First-principles data

| Formula | Symmetry | System | Method | Remark | Formation energy per atom [eV/atom] | measured |
|---|---|---|---|---|---|---|
| LaZnGe | P63/mmc | - | SevenNet-l3i5 (machine-learned potential) | - | -0.71 | - |
| monoclinic K₂NaYb₃S₆ | C2/m, #12 | - | SevenNet-l3i5 (machine-learned potential) | - | -1.32 | - |
| rhombohedral CaAlBSnO₆ | R3, #146 | - | DFT-HSE06 | doubtful: it includes the strain energy of another functional's geometry | -2.47 | - |
| LaAgZn2Si | Imm2 | - | DFT-PBEsol | - | -0.44 | - |
| orthorhombic Cu₂SnTe₃ | Imm2, #44 | - | PBEsol+D3 | doubtful: it includes the strain energy of another functional's geometry | -0.06 | Cu2SnTe3 (phase not stated): formation enthalpy -118.7 kJ/mol (298 K, EMF) |
| CsTlNaYCl6 | F-43m | - | PET-OMAD-S (machine-learned potential) | - | -1.93 | - |
| Na3Ag3Sb2 | R-3m | - | AM05 | - | -0.22 | - |
| tetragonal V₅MnOs₄ | P4/mmm, #123 | - | OFR2 | doubtful: it includes the strain energy of another functional's geometry | -0.30 | - |
| orthorhombic MnFe₃PtNi₃ | Imm2, #44 | - | PET-OMat-S (machine-learned potential) | - | -0.10 | - |
| tetragonal ZrNbPd₁₂Sb₂ | I4/mmm, #139 | - | DFT-HSE06 | - | -0.64 | - |
| BiAs7Se12 | Pm | - | PET-OMat-S+D3(BJ) (machine-learned potential) | - | -0.12 | - |
| orthorhombic Co₅Ga | Cmmm, #65 | FM ordering | MS0 | doubtful: it includes the strain energy of another functional's geometry | -0.28 | - |
| tetragonal Ba₅Si | P4/mmm, #123 | - | TPSS | doubtful: it includes the strain energy of another functional's geometry | -0.08 | - |
| triclinic BiSb₃P₄S₄ | P1, #1 | - | r2SCAN+D3(BJ) | - | -0.10 | - |
| rhombohedral Mo₄Se₃ | R3̄m, #166 | - | rSCAN | doubtful: it includes the strain energy of another functional's geometry | 0.08 | - |
| BaTeCl | C2/m | - | DFT (LDA) | - | -2.09 | - |